Within hybrid DFT (HSE06), an O atom (bonded to 1 Ga at 1.97 Å and 2 Hf at 2.05 to 2.08 Å; 0.6 Å into the amorphous HfO2 from the interface) in a stack of HfO$_2$/GaAs(110) interface (remark: one small model of the interface) is found to have a ground-state IAO charge of O of -0.75 e.
Within hybrid DFT (HSE06), an O atom (bonded to 2 Si at 1.60 to 1.61 Å with an angle of 140°; 1.9 Å into the amorphous SiO2 from the SiO2/HfO2 interface nearest the channel's upper face) in a stack of HfO2/SiO2 on Si(001) (model 2) (remark: one small model of the interface) is found to have a ground-state IAO charge of O of -0.91 e.
An O atom (bonded to 2 Si at 1.62 to 1.65 Å with an angle of 133°; 1.6 Å from the defect's centre; 3.0 Å into the amorphous SiO2 from the interface) at a Si dangling bond (backed by three O) (charge 0; spin moment 1 μB; 3.6 Å into the amorphous SiO2 from the interface) in a stack of SiO2 on Si(001) (model 3) was studied in hybrid DFT (HSE06) (remark: one small model of the interface), where its ground-state IAO charge of O equals -0.91 e.
An O atom (bonded to 3 Hf at 2.00 to 2.20 Å; 3.5 Å from the defect's centre; 4.3 Å into the amorphous HfO2 from the interface) at interstitial H (charge -1; 3.0 Å into the amorphous HfO2 from the interface) in a stack of non-crystalline HfO$_2$ layer over a non-crystalline SiO$_2$ underlayer was studied in hybrid DFT (HSE06) (remark: one small model of the interface), where its ground-state IAO charge of O equals -0.73 e.
Within hybrid DFT (HSE06), an O atom (bonded to 2 Si at 1.61 to 1.69 Å with an angle of 157°; 1.7 Å from the defect's centre; 0.1 Å into the amorphous SiO2 from the Si0.75Ge0.25/SiO2 interface at the channel's lower face) at a Si dangling bond (backed by two Ge and one O) (charge -1; at the Si0.75Ge0.25/SiO2 interface at the channel's lower face) in a stack of HfO$_2$/SiO$_2$/strained-Si$_{0.75}$Ge$_{0.25}$(001) stack (Si in-plane lattice parameter) (remark: one small model of the interface; the alloy is an ordered stand-in) is found to have a ground-state IAO charge of O of -0.90 e.
Within hybrid DFT (HSE06), an O atom (bonded to 4 In at 2.13 to 2.23 Å; 7.5 Å into the bixbyite In2O3 from the interface) in a stack of amorphous Al2O3 on bixbyite In2O3(001) (remark: one small model of the interface) is found to have a ground-state IAO charge of O of -0.81 e.
An O atom (bonded to 1 C at 1.47 Å and 1 Si at 1.67 Å with an angle of 120°; 0.6 Å into the amorphous SiO2 from the interface at the C face (000-1) of 4H-SiC) in a stack of polar-face SiO$_2$/4H-SiC interface model 4 was studied in hybrid DFT (HSE06) (remark: one small model of the interface), where its ground-state IAO charge of O equals -0.66 e.
An O atom (bonded to 3 Ga at 1.83 to 1.95 Å; 6.0 Å into the β-Ga2O3 from the interface) in a stack of a-Al$_2$O$_3$/($\bar{2}$01) β-Ga$_2$O$_3$ heterostructure was studied in hybrid DFT (HSE06) (remark: one small model of the interface; the glass has partly ordered), where its ground-state IAO charge of O equals -0.77 e.